Computed values

YAuSnS3 (Cmcm)
functional: PBEsol
volume: 23.4 A^3/atom

chalcopyrite MgSiN2 (I-42d), (001) biaxial strain, ε = +1.2%
functional: PET-OMAD-S (machine-learned potential)
volume: 10.7 A^3/atom

anti-Ruddlesden–Popper Ca4As2O
functional: HSE06
volume: 22.8 A^3/atom

HgSnS (Cmcm), under 1.5 GPa pressure
functional: r²SCAN+rVV10
volume: 25.1 A^3/atom